[r²SCAN] orthorhombic LaMnSi2 (#63), (061) facet: surface energy = 1.03 J/m²
[HSE] VMo2O6 (P42/mnm): largest atomic moment = 1.44 μB, magnetisation = 0.00 T, lead of parallel spins over the best other order = -11 meV per magnetic atom
[r²SCAN] tetragonal CaPd5Ge (#123): resistivity at 300 K = 8.0 μΩ cm
[GGA-PBEsol] tetragonal Pd3Pt2 (#139), (105) facet: surface energy = 1.78 J/m²
[r²SCAN] geikielite (MgTiO3), gap: HSE06, wavelength: 589, thickness: 500: calculated Kane energy of the transition across the least direct gap = 0.01 eV
[r²SCAN] tetragonal Pd8Te (#139): net moment = 0.00 μB per atom
[r²SCAN] rhombohedral Er3Tl4 (#148): phonon-limited resistivity at 300 K along the best direction in r2SCAN = 85.67 μΩ cm, ratio of the highest to the lowest resistivity by direction in r2SCAN = 1.39, phonon-limited resistivity at 77 K by Ziman's formula in r2SCAN = 24.76 μΩ cm, rise of the phonon-limited resistivity with temperature at 300 K in r2SCAN = 0.338 % per K, Drude lifetime of the electrons at 300 K in r2SCAN = 4.5 fs, plasma energy in r2SCAN = 3.22 eV
[r²SCAN] LiScGe2O6 (Pbca): volume = 11.8 Å³ per atom
[HSE06, on the structure from r2SCAN+rVV10] cubic In3AlAs4 (#215): electronic permittivity in HSE06 = 10.39
[DD-r2SCANH with spin-orbit coupling] monoclinic LaCuSe2 (#14): calculated band gap = 1.76 eV
[Eliashberg theory (on r2SCAN's linear response, with PBEsol's spin-orbit correction)] tetragonal CsAgSn3 (#107): Sommerfeld coefficient γ in r2SCAN, with any correction for spin-orbit coupling = 8.90 mJ/(mol K²), superconducting temperature by anisotropic Eliashberg theory in r2SCAN, with any correction for spin-orbit coupling = 2.2 K, electron-phonon coupling λ in r2SCAN, with any correction for spin-orbit coupling = 0.68, superconducting temperature by isotropic Eliashberg theory in r2SCAN, with any correction for spin-orbit coupling = 2.0 K, London penetration depth without defects in r2SCAN, with any correction for spin-orbit coupling = 61 nm, coherence length without defects in r2SCAN, with any correction for spin-orbit coupling = 271 nm
[r2SCAN+rVV10] monoclinic Cd2Sb2AsI (#15): net moment = 0.00 μB per atom
[r²SCAN] orthorhombic Hf4O (#64): net moment = 0.00 μB per atom
[r2SCAN+U] monoclinic Li4PbMnO6 (#15): net moment = 0.00 μB per atom
[r2SCAN+U, with PBEsol+U's ε∞] monoclinic Mn2VO5 (#15): static permittivity = 16.4
[GW (G0W0 from r2SCAN)] tetragonal Cd2SnSiP4 (#82), start: r²SCAN: calculated band gap = 1.98 eV
[r²SCAN] rhombohedral Mg2ScSbO6 (#146): shear modulus = 99 GPa, Young's modulus = 248 GPa
[r²SCAN] orthorhombic CuGa3 (#71): density = 6.79 g/cm³, energy above competing phases = 40 meV/atom, cohesive energy = 3.13 eV/atom, states at Fermi level = 0.32 per eV per atom
[r²SCAN] orthorhombic Cu2InS3 (#43), (100) facet: surface energy = 0.54 J/m²
[r2SCAN+rVV10] tetragonal MgHgCd2Te4 (#121), (102) facet: ionization potential = 5.55 eV
[DD-r2SCANH with spin-orbit coupling] LaTaN3 (P21/c): excess of the least direct gap over the band gap by DD-r2SCANH = 0.11 eV
[r²SCAN] orthorhombic Co2Pt (#62): largest atomic moment = 2.13 μB, magnetisation = 1.32 T, size of the spin polarisation at Fermi level = 72 %, lead of parallel spins over the best other order = 127 meV per magnetic atom
[r²SCAN] L12 ScAl3 (Pm-3m): root-mean-square Fermi velocity = 8.86 10⁵ m/s
[r²SCAN] monoclinic NbO(AsO4) (#9), (110) facet: surface energy = 1.03 J/m²
[r2SCAN+rVV10] m-TaS3: energy of formation = -0.96 eV per atom
[r²SCAN] rhombohedral LiCu6 (#148): density = 7.99 g/cm³, energy above competing phases = 9 meV/atom, cohesive energy = 3.57 eV/atom, states at Fermi level = 0.28 per eV per atom
[r²SCAN] orthorhombic Sr7In3O2 (#65): bulk modulus = 40 GPa
[r²SCAN] Ta4Ni2C (Fd-3m): width of the hyperbolic range of photon energy = 0.00 eV, chroma C* = 1, lightness L* = 77, redness a* = 1, yellowness b* = 1, least plasma energy over polarisations = 1.84 eV
[r2SCAN+rVV10] orthorhombic Hf(SO4)2 (#62): electrons' distance to the next band at their edge = 0.04 eV, holes' least distance to the next band, among the states near their edge = 0.00 eV, hole mass in the lightest direction = 3.63 mₑ, hole mass in the heaviest direction = 17.27 mₑ, distance from the holes' edge to the other spin's = 0.00 eV, holes' distance to the next band at their edge = 0.06 eV
[r²SCAN] monoclinic TaMo7 (#12): calculated band gap = 0.00 eV
[HSE] orthorhombic RbLiO (#62): calculated least direct gap = 3.91 eV
[r2SCAN+rVV10] MgCdZn2Te4 (I-42m): lattice thermal conductivity in its best direction at 300 K by the Boltzmann equation in r2SCAN = 6.50 W/(m K)